DFT results

At the r2SCAN+D3(BJ)-ATM level, the (110) surface of rutile VO2 [P42/mnm] (9.6 Å film) shows a specific surface energy of 0.7 J m-2. According to HSE06+D3(BJ), a Sb substitutional on Te (SbTe) (next to 2 Ga and 1 In) in monoclinic In₄Ga₂Te₃Se₃ [Cm, #8] (1 in 9) has a calculated largest energy gap near the Fermi level of 0.601 eV and a calculated ε(lowest unoccupied) − ε(highest occupied) of 0.000 eV. According to HSE06, rhombohedral Au₂AgCuIn [R3m, #160] (remark: doubtful: it includes the strain energy of another functional's geometry) has a formation energy per atom of 0.1 eV per atom. According to LDA, a Se substitutional on Ge (SeGe) in hexagonal GST-147 [P3̄m1, #164] (1 in 4) has a calculated ε(lowest unoccupied) − ε(highest occupied) of 0.000 eV. At the PET-MAD-S 1.6 (machine-learned potential) level, tetragonal CaCu₂GeSe₄ [I4̄2m, #121] shows a lowest zone-center optical phonon frequency (negative if imaginary) of 45.97 cm^-1. According to rev-vdW-DF2, the orthorhombic ordered Cd₀.₅Zn₀.₅Se(1 0 0) surface [Pmn2₁, #31] (8.2 Å film) (remark: doubtful: it includes the strain energy of another functional's geometry) has a specific surface energy of 0.4 J m-2. According to vdW-DF2, rhombohedral ScFe₆Ge₄ [R3̄m, #166] (remark: not the ground state) has a net magnetization of 1.0 μB/atom. According to SevenNet-l3i5 (machine-learned potential), a Gd substitutional on Nb (GdNb) in fergusonite yttrium niobate [C2/c, #15] (1 in 4) has a ΔE_sub of 3.1 eV. According to r2SCAN+rVV10, neutral Fe on the Pt site (FePt) in tetragonal Fe₂CoPt [I4̄m2, #119] (36-atom cell) (remark: doubtful) has a net spin magnetization integrated over the cell of 76.58 μB. According to HSE06, a neutral He interstitial defect (Heᵢ) in trigonal LaCoPoO₆ [P312, #149] (27-atom cell, from the pure elements) (remark: doubtful: it includes the strain energy of another functional's geometry) has an E_f of 0.7 eV. At the r²SCAN level, the trigonal ordered Mg₀.₅Hg₀.₂₅Zn₀.₂₅S(112̄0) surface [P3m1, #156] (4.0 Å film) shows a calculated band-gap energy of 3.0 eV. According to BLYP, orthorhombic La₃YBiSb₃ [Amm2, #38] has an electronic density of states near the Fermi level (within about 0.4 eV) of 0.171 states/eV per atom. At the HSEsol level, Mg4LaCu [P-62m] shows an electronic density of states near the Fermi level (within about 0.4 eV) of 0.519 states/eV per atom. According to r2SCAN+D3(BJ), W2Se3Te [Pm] has a formation energy per atom of -0.4 eV per atom. According to PBEsol, a neutral Sr interstitial (Srᵢ) in tetragonal Sr₁₁Ca [P4/mmm, #123] (24-atom cell, Sr-rich) has an E_f of 2.2 eV. According to r²SCAN, a Mg substitutional on Ag (MgAg) in tetragonal HfPd₆Ag [P4/mmm, #123] (1 in 4) has a lattice constant a of 3.970 Å, a c of 7.943 Å, a doped-site bond distance d_avg, averaged over the 12 nearest neighbours of 2.811 Å and a volumetric strain based on volume per atom of -0.183 %.